DFT results

When gaseous MoO(cyclo[NSiH2NHSiH2])F3 is calculated with ωB97X-D3(BJ), the electric dipole moment is 6.34 D. When gaseous CuCp(PEt3) is calculated with PBE0-D3(BJ), the molecular dipole moment is 5.00 D, the HOMO level is -5.37 eV, the calculated ε_LUMO − ε_HOMO is 5.06 eV, the zero-point vibrational energy is 745.1 kJ/mol, the S°(298 K) is 561 J/(mol K) and the harmonic ν̃ of the most intense IR band is 782 cm⁻¹. When the He–Pb pair (neutral atoms, isolated) (for the lowest state found, signed by the polarity of the lead end) is calculated with scalar-relativistic r2SCAN, the net electric dipole at a pair distance of 0.8 Å is -2.31 D, the net electric dipole at a pair distance of 0.9 Å is -2.55 D, the net electric dipole at a pair distance of 1 Å is -2.46 D, the net electric dipole at a pair distance of 1.1 Å is -2.24 D, the net electric dipole at a pair distance of 1.2 Å is -1.99 D and the net electric dipole at a pair distance of 1.3 Å is -1.74 D. When gaseous nBuSH (name: 1-butanethiol) is calculated with ωB97M-V without VV10//ωB97X-D3(BJ), the electric dipole moment is 1.51 D. When the Fe–Sn pair (neutral atoms, isolated) (for the lowest state found, signed by the polarity of the tin end) is calculated with scalar-relativistic r2SCAN, the net electric dipole at a pair distance of 2.2 Å is -1.40 D. We ran scalar-relativistic r2SCAN on the Ti–Ag pair (neutral atoms, isolated) (for the lowest state found, signed by the polarity of the silver end) and found that its net electric dipole at a pair distance of 1.2 Å is -3.13 D, its net electric dipole at a pair distance of 1.3 Å is -3.50 D, its net electric dipole at a pair distance of 1.4 Å is -0.49 D, its net electric dipole at a pair distance of 1.5 Å is -0.86 D, its net electric dipole at a pair distance of 1.6 Å is -1.19 D and its net electric dipole at a pair distance of 1.8 Å is -1.68 D. We ran scalar-relativistic r2SCAN on an isolated pair of neutral Mg and Ga atoms (lowest electronic state found, positive if the Ga end is positive) and found that its net electric dipole at a pair distance of 1.1 Å is -0.80 D, its net electric dipole at a pair distance of 1.2 Å is -0.91 D, its net electric dipole at a pair distance of 1.3 Å is -1.03 D, its net electric dipole at a pair distance of 1.4 Å is -1.17 D, its net electric dipole at a pair distance of 1.5 Å is -1.33 D and its net electric dipole at a pair distance of 1.6 Å is -1.52 D. When the Ne–Pb pair (neutral atoms, isolated) (for the lowest state found, signed by the polarity of the lead end) is calculated with scalar-relativistic r2SCAN, the net electric dipole at a pair distance of 1.2 Å is -4.21 D, the net electric dipole at a pair distance of 1.3 Å is -3.82 D, the net electric dipole at a pair distance of 1.4 Å is -3.49 D, the net electric dipole at a pair distance of 1.5 Å is -3.17 D, the net electric dipole at a pair distance of 1.6 Å is -2.85 D and the net electric dipole at a pair distance of 1.8 Å is -2.21 D. When gaseous RuF5 is calculated with PBE0-D3(BJ), the μ is 0.65 D, the HOMO energy is -10.56 eV, the calculated HOMO–LUMO separation is 4.54 eV, the ZPE is 30.4 kJ/mol and the S°(298 K) is 356 J/(mol K). When the Na–Zr pair (neutral atoms, isolated) (for the lowest state found, signed by the polarity of the zirconium end) is calculated with scalar-relativistic r2SCAN, the net electric dipole at a pair distance of 0.2 Å is -1.61 D, the net electric dipole at a pair distance of 0.25 Å is -1.71 D, the net electric dipole at a pair distance of 0.3 Å is 3.28 D, the net electric dipole at a pair distance of 0.35 Å is 3.91 D, the net electric dipole at a pair distance of 0.4 Å is 4.80 D and the net electric dipole at a pair distance of 0.45 Å is 5.26 D. When gaseous SiHI2CH3 is calculated with ωB97X-D3(BJ), the electric dipole moment is 1.86 D. When gaseous ZnMe(nPr) is calculated with PBE0-D3(BJ), the molecular dipole moment is 0.26 D, the HOMO level is -6.80 eV, the calculated ε_LUMO − ε_HOMO is 6.49 eV, the zero-point vibrational energy is 336.3 kJ/mol, the S°(298 K) is 379 J/(mol K) and the harmonic ν̃ of the most intense IR band is 3023 cm⁻¹.